optB88-vdW gives NbSiC₂ (P6₃mc) a DOS within ~0.4 eV of E_F of 0.408 states/eV per atom.